Simulation summary

According to r2SCAN, UOs₃B₂ (space group P6/mmm, no. 191) has a bare plasma frequency ω_pl of 2.93 eV, a r.m.s. Fermi speed of 3.29 ×10⁵ m/s, an interconnect figure of merit ρλ of 19.9 ×10⁻¹⁶ Ω m², a minimum plasma energy ħω_p of 2.82 eV, a largest intraband plasma frequency of 3.14 eV and a product of resistivity and electron mean free path along the most favourable axis of 17.0 ×10⁻¹⁶ Ω m². According to r2SCAN, CeRhGe (space group Pnma, no. 62) has a bare plasma frequency ω_pl of 0.77 eV, a r.m.s. Fermi speed of 1.19 ×10⁵ m/s, an interconnect figure of merit ρλ of 117 ×10⁻¹⁶ Ω m², a minimum plasma energy ħω_p of 0.63 eV, a largest intraband plasma frequency of 0.96 eV and a product of resistivity and electron mean free path along the most favourable axis of 92.1 ×10⁻¹⁶ Ω m².